[transition-state theory on r2SCAN+rVV10 (no better than guessing on published processes)] bare W(110) surface versus an amorphous Si3N4 surface with 4.3 NH2 per nm² and 4.3 NH per nm², initial uptake of tris(dimethylamino)silane after the inhibitor aniline (100 Pa; a layer with a one-molecule gap in each cell wherever it stays), precursor supplied at 10 Pa (remark: this method missed its lab check on sticking probabilities; first steps on ideal surfaces, not a film's selectivity; one patch of a glass that a learned potential made; the reference surface relaxed to a lower form; the slab has a lower form; this approach missed its lab check on selectivity; uptake on W(110) is rough): log10 of the uptake rate on W(110) over that on Si3N4 (150 °C) = 12.7, log10 of the uptake rate on W(110) over that on Si3N4 (250 °C) = 11.6, log10 of the uptake rate on W(110) over that on Si3N4 (350 °C) = 10.8